anatase (titanium dioxide), fluorine–magnesium complex (F$_{\mathrm{O}}$–Mg$_{\mathrm{Ti}}$), charge 0, spin 1/2, about C2v symmetry, nucleus: O with 3 Ti at 1.92 to 2.00 Å, 2.7 Å from the atom with the most spin, mean of 4 alike by PBEsol on HSE06 geometries (remark: this charge is never the stable one) → isotropic hyperfine interaction with the oxygen-17 nucleus -7.45 MHz, anisotropic ¹⁷O hyperfine coupling constant b (A∥ = a + 2b) -9.94 MHz, eQV_zz/h at the ¹⁷O nucleus -1.08 MHz, net unpaired spin inside the atomic Voronoi polyhedron 0.063 electrons
amorphous HfO$_{2}$ surface with F at an areal density of 6.7 atoms/nm², C atom (bonded to H, 2 C and Ru; one of 7 alike) of intact adsorbed Ru(EtCp)2, coverage 0.84 × 10¹⁴ cm⁻² by PBEsol ΔSCF on r2SCAN+rVV10 geometries (remark: its lab check passed, but had no case like this; one small patch, and a learned potential made the glass; the surface is metastable, as it has a lower form) → binding energy E$_{b}$ of the carbon 1s level with respect to the vacuum level of the surface without adsorbates (calibrated to one measured line) 290.13 eV